PBE0-D3(BJ) on r2SCAN+rVV10 geometries run on Si2N2O in non-crystalline form, reaction Si-N + NH3 → Si-NH2 + H-N of one molecule with one Si-N bond, for one representative 1.75 Å Si–N bond, attacked Si coordinated by 4 N, leaving N by 3 Si, at 90° and 151° to the breaking bond (remark: a learned potential made the glass; the highest of 2 saddles; leaves out any barrier to the bond's final parting) finished: computed transition-state band gap at Γ = 5.06 eV
rev-vdW-DF2 run on the reaction Ni(dmap)2* → Ni(dmap)* + dmap* on Ni/Si-terminated NiSi(111), dmap: 1-dimethylamino-2-propoxide (remark: this method missed its lab check; the surface itself rearranges; DFT didn't follow the whole path) finished: activation energy (Ea) relative to the adsorbed reactant state = 0.22 eV, transition-state level on the energy profile, with the gas-phase reactant as zero = -2.34 eV
PBEsol on rescaled r2SCAN geometries (VASP) run on Ge (P6_3/mmc), Tl_Ge at the (0001) I3 (T2) stacking fault, defect charge of -1 (remark: not checked against measurements) finished: segregation energy at the site closest to the fault plane (negative = bound) = -0.011 eV
transition-state theory on PBE0-D3(BJ) run on gas-phase reaction ZrCp(OiPr)3 → ZrCpH(OiPr)2 + Me2CO (remark: not checked against measurements; the saddle lies below the separated products) finished: log10 of the high-pressure-limit rate constant in s⁻¹ at 200 °C = -9.2, log10 of the high-pressure-limit rate constant in s⁻¹ at 300 °C = -5.4, log10 of the high-pressure-limit rate constant in s⁻¹ at 400 °C = -2.7
rev-vdW-DF2 run on SiI3 adsorbed on Si-terminated IrSi(011) (axes b < a < c) (remark: some starts fell apart, so it may be short-lived) finished: net atoms-in-molecules (AIM) charge of the adsorbate = 0.02 e, work-function difference between the surface with and without the adsorbate, one adsorbate per 1.57 nm² = -0.09 eV, maximum harmonic vibrational wavenumber of the adsorbate = 388 cm-1
scalar-relativistic MP2 run on single gas-phase pair of neutral Zr and Ta atoms, lowest-energy electronic solution found, head-on encounter, energy as ECM (remark: not checked against measurements; lacks spin-orbit coupling, which matters here; far from CCSD(T), as second order isn't enough) finished: r_min at 1 eV = 1.692 angstrom, r_min at 3 eV = 1.647 angstrom, r_min at 10 eV = 1.539 angstrom, r_min at 30 eV = 1.381 angstrom
r2SCAN ΔSCF on HSE06 geometries run on Al2O3-covered Al0.25Ga0.75N(0001), O atom (bonded to 3 Al at 1.84 to 1.90 Å; 3.0 Å from the defect's centre; 5.3 Å into the amorphous Al2O3 from the interface at the Ga face (0001) of Al0.25Ga0.75N) at an O vacancy (charge 0; 4.8 Å into the amorphous Al2O3 from the interface at the Ga face (0001) of Al0.25Ga0.75N) in a stack (remark: atoms' shifts narrowly missed their lab check; one small model of the interface; the glass has partly ordered; atoms move off their sites) finished: change in the same atom's O 1s binding energy on introducing the defect = -0.35 eV
B3LYP-D4/C-PCM run on second transition state in the aqueous cleavage of the Si-O bond of Si(OSiH3)(CH3)2-OSiH3 (a cluster model of a low-k organosilicate) by OH⁻, 3 further explicit waters, etchant at 1 mol/L, associative path; at this point: Si-O breaks finished: Si–O(leaving group) distance = 2.271 angstrom, modulus of the imaginary frequency ωi = 137 cm-1
DFT (PBEsol) run on structurally amorphous Rh35Si65, rapidly cooled from the liquid state (remark: a learned potential made the glass) finished: mass density = 6.10 g/cm³
PBE0-D3(BJ) run on gaseous [HfI4]2 finished: minimum Hf-I distance from the central atom to a ligand = 2.678 angstrom, longest Hf-I bond length, centre to ligand = 3.210 angstrom, IAO charge on the central Hf = 0.75 e, Q_Bader of the central Hf = 2.08 e, r(M···M) between the two central atoms = 3.772 angstrom
rev-vdW-DF2 on r2SCAN+rVV10 geometries run on amorphous hydrogenated silicon nitride (SiN:H) with 20 atomic percent hydrogen (simulation cell Si44N62H26), one CO molecule, most stable location in one simulation box, center-to-nearest-atom distance in undisturbed glass: 2.07 Å, shortest contact: C···H 2.00 Å (remark: not checked against measurements; the glass is a bond-switching model; for the intact gas, which may also react with the glass) finished: E_sol (vs. free gas, < 0 if bound) = 0.31 eV
DD-PBE0 run on O interstitial in 10:1:1 (In:Ga:Zn) amorphous In-Ga-Zn oxide, site forming a peroxide in charge state 0, one O bonded to Zn (2.00 Å) and In (2.14 Å), the other to two In (2.17 and 2.41 Å) (remark: a learned potential made the glass; not checked against measurements, and a related check on crystals missed; a single hole may be bound too weakly; one site in one model; a lower form of another sort isn't counted) finished: correlation energy U including structural relaxation = -0.73 eV
r2SCAN-D4/SMD//B3LYP-D4 run on the aqueous cleavage of the Si-O bond of Si(OH)F2-OH by HF with H3O⁺, 3 further explicit waters, etchant at 1 mol/L, its parts already together, associative path (remark: this method missed its lab check) finished: free energy of activation ΔG_act (25 °C, max. rise from reactants or any prior minimum) = 42.7 kJ mol⁻¹, common logarithm of the transition-state theory (TST) rate per bond per second with 1 molar pre-associated etchant at 25 °C = 5.3
DFT (PBEsol) run on CuAl2 (I4/mcm), hydrogen atoms inserted at random interstitial positions, defect-to-lattice-site ratio 2.9:100 finished: Fermi-level DOS per atom = 0.32 states/(eV atom)
HISS run on oxygen vacancy near the a-HfO2/a-InGaZnO4 interface, at a depth of 1.8 Å in amorphous HfO2 from interface 2, 3-fold coordinated by Hf, EF = E_VBM of a-InGaZnO4, relative to molecular O2 (remark: one site in one model; the defect moves or rebonds away from this site; not converged with the cell's size; a lower structure may be missing; not checked against measurements) finished: ΔEf, charge state +2 = -4.72 eV
DFT (PBEsol) run on the asymmetric 54.0° grain boundary (-2 -11 8)/(-4 -1 2) (Σ63) in fcc Rh (remark: not checked against measurements) finished: grain boundary energy = 1.78 J m⁻²
r2SCAN+rVV10 run on substrate-free ZrO2 film with a thickness of 8 cation layers, cut parallel to the (110) plane of the polar Pca21 crystal, polar c axis, 3 O replaced with F (2 F per O) on each face of a 37 Å² surface cell (remark: not checked against measurements) finished: bulk energy of the parent phase with respect to monoclinic P21/c bulk = 34.8 meV per cation
LC-ωPBE-D3(BJ)/SMD//B3LYP-D4 run on the aqueous cleavage of the Zn-O bond of Zn(OH)(H2O)2-OSn(OH)3 (a cluster model of an oxide of In, Ga, Zn or Sn, such as IGZO or ITO) by H3PO4, 3 further explicit waters, etchant at 1 mol/L, a path on which the metal first binds the new group (remark: this method missed its lab check; the change with temperature is unreliable; the metal has fewer neighbors than in many solids, so may react far more easily than its film; the metal may hold too few waters; ωB97M-V's barriers on metals are below measured ones; forms with a further bridge, which can be much lower, were left out) finished: log₁₀(k_TST/s⁻¹) per bond (80 °C, [etchant] = 1 M) = 11.1, log₁₀(k_TST/s⁻¹) per bond (160 °C, [etchant] = 1 M) = 11.5
DFT (PBEsol) run on Pca2₁ ZrO2 with 3.12% Mg on cation sites, compensated by vacancies on 1.56% of O sites, on a (001) polar-phase template at +2% epitaxial strain, in its own energetically favored orientation, one Zr31MgO63 quasirandom configuration (remark: not checked against measurements) finished: relative energy with respect to the ferroelectric Pca2_1 film = -12.6 meV per formula unit
LAK on r2SCAN geometries run on amorphous In-Zn oxide (In:Zn = 1:1), O atom (bonded to 2 In and 1 Zn; 2.98 Å from the defect) at interstitial H (charge +1; as a hydroxyl; nearest metals In at 2.5 Å, In at 2.7 Å, In at 2.7 Å, Zn at 2.8 Å and Zn at 2.9 Å) (remark: such values missed their lab check; a learned potential made the glass; includes a lasting rearrangement of the glass; the sign means little, as η is near 1) finished: C_Q(¹⁷O) = 5.50 MHz
r2SCAN meta-GGA run on rock-salt MgO, substitutional Nb impurity at the Mg site finished: Bader charge of the Nb atom in charge state +3 = 2.85 e, Bader charge of the Nb atom in charge state +2 = 2.42 e, Bader charge of the Nb atom in charge state +1 = 1.92 e, Bader charge of the Nb atom in charge state 0 = 1.37 e
ωB97X-D3(BJ) run on the gas-phase oxidative addition Co(CO)3 + HCl → CoHCl(CO)3 (remark: the path may end in a higher isomer of the product) finished: Cl···H distance for the cleaved bond in the product = 3.66 angstrom, Mayer bond order (MBO) of the cleaved Cl–H bond in the product = 0.02, length of the newly formed Co–Cl bond in the product = 2.21 angstrom, Mayer bond order between the newly bonded Co and Cl atoms in the product = 0.90, length of the newly formed Co–H bond in the product = 1.48 angstrom, Mayer bond order between the newly bonded Co and H atoms in the product = 0.80
RPBE//r2SCAN+rVV10 run on Ru(0001) with an adatom, reaction Ru* + CO(g) → Ru(CO)* at the added Ru atom (originally bonded to 3 Ru), 1.57 nm² cell (remark: not checked against measurements; its electronic state is in doubt) finished: reaction energy of the ligand's uptake = -1.40 eV
r2SCAN+rVV10 run on a shorted capacitor of wurtzite AlN (0001) between LaO-ended LaNiO3(001) electrodes, 8 cation planes thick, cubic perovskite LaNiO3 strained to fit the film, abrupt single-domain model (remark: not checked against measurements; an electrode reconstructed; a band edge is near the Fermi level in r2SCAN+rVV10, so carriers may spill into the film) finished: E⊥ in the film (normal to the film plane, negative if opposing P) = -25.9 MV/cm